DFT results

| Formula | System | Method | Remark | Result |
|---|---|---|---|---|
| solid Bi(iPr)3 | molecular crystal, space group Pc, 2 formula units per primitive cell | r2SCAN+rVV10//rev-vdW-DF2 | the same calculation in rev-vdW-DF2 missed its lab check on differences between like compounds | vibrationless sublimation energy Δ_subE at 0 K 85.5 kJ/mol; ΔH_subl at 298 K (est., static energy less 2RT) 80.6 kJ/mol |
| solid Ga(C14H26N3)(Et)2 (C14H26N3 has SMILES CC(C)(C)NCc1ccc(CNC(C)(C)C)[n-]1) | molecular crystal, space group P21/c, 4 formula units per primitive cell, hypothetical packing copied from the Al analogue | PBE0-D4//rev-vdW-DF2 | the same calculation in rev-vdW-DF2 missed its lab check on differences between like compounds; the molecule's bonding changes as it leaves the crystal | vibrationless sublimation energy Δ_subE at 0 K 132.3 kJ/mol; ΔH_subl at 298 K (est., static energy less 2RT) 127.4 kJ/mol; D4 term of the sublimation energy excluding zero-point and thermal effects 134.0 kJ/mol |
| solid Al(tBu)3 | molecular crystal, SG P21/c, 8 f.u./primitive cell, disordered structure treated as ordered | r2SCAN-D4//rev-vdW-DF2 | the same calculation in rev-vdW-DF2 missed its lab check on differences between like compounds | vibrationless sublimation energy Δ_subE at 0 K 86.5 kJ/mol; ΔH_subl at 298 K (est., static energy less 2RT) 81.5 kJ/mol; D4 term of the sublimation energy excluding zero-point and thermal effects 54.5 kJ/mol |
| solid Hf(C12H26N2O2)(OiPr)2 (C12H26N2O2 has SMILES CN(CCN(C)CC(C)(C)[O-])CC(C)(C)[O-]) | molecular crystal, space group P-1, Z = 2 in the primitive cell, hypothetical structure based on the Ti analogue | PBE0-D4//rev-vdW-DF2 | the same calculation in rev-vdW-DF2 missed its lab check on differences between like compounds | vibrationless sublimation energy Δ_subE at 0 K 101.7 kJ/mol; ΔH_subl at 298 K (est., static energy less 2RT) 96.7 kJ/mol; D4 term of the sublimation energy excluding zero-point and thermal effects 116.1 kJ/mol |
| solid Cu(hfac)2 | crystal of discrete molecules packed in P-1, 1 f.u. in the primitive cell | PBE0-D4//rev-vdW-DF2 | the same calculation in rev-vdW-DF2 missed its lab check on differences between like compounds | vibrationless sublimation energy Δ_subE at 0 K 104.2 kJ/mol; molar enthalpy of sublimation at T = 298 K 98.4 kJ/mol; D4 term of the sublimation energy excluding zero-point and thermal effects 115.2 kJ/mol |
| solid Zr(C9H18NO)3(NMe2) (C9H18NO has SMILES CC(C)(C)N=C([O-])C(C)(C)C) | molecular crystal, SG P21/c, 4 f.u./primitive cell, disordered structure treated as ordered | r2SCAN+rVV10//rev-vdW-DF2 | the same calculation in rev-vdW-DF2 missed its lab check on differences between like compounds | vibrationless sublimation energy Δ_subE at 0 K 163.4 kJ/mol; ΔH_subl at 298 K (est., static energy less 2RT) 158.4 kJ/mol |
| solid phase of Al(NH3)Cl3 | 8-formula-unit primitive cell of the Pbca molecular solid | r2SCAN+rVV10//rev-vdW-DF2 | the same calculation in rev-vdW-DF2 missed its lab check on differences between like compounds | vibrationless sublimation energy Δ_subE at 0 K 113.7 kJ/mol; molar enthalpy of sublimation at T = 298 K 109.2 kJ/mol |
| solid Zr(C7H14NO)4 (C7H14NO has SMILES CC(C)N=C([O-])C(C)C) | molecular crystal, space group P-1, Z = 4 in the primitive cell | PBE0-D4//rev-vdW-DF2 | the same calculation in rev-vdW-DF2 missed its lab check on differences between like compounds | vibrationless sublimation energy Δ_subE at 0 K 125.5 kJ/mol; ΔH_subl at 298 K (est., static energy less 2RT) 120.5 kJ/mol; D4 term of the sublimation energy excluding zero-point and thermal effects 155.8 kJ/mol |